Computed values

| Formula | Case | Functional | Remark | Segregation energy relative to the equivalent site 4.5 Å below the surface (negative if this site is favored) [eV] |
|---|---|---|---|---|
| phosphorus replacing one titanium atom 1.3 Å below the silicon-terminated (021) face of C49-TiSi₂ | axes a < c < b, P relaxes off the site | rev-vdW-DF2 | this method missed its lab check on pure metals; the real surface would probably be partly covered by its own adatoms; metastable, as the impurity lies lower away from the site; reference state: metastable, as a structure with a displaced host atom lies over 1 eV lower | -2.01 |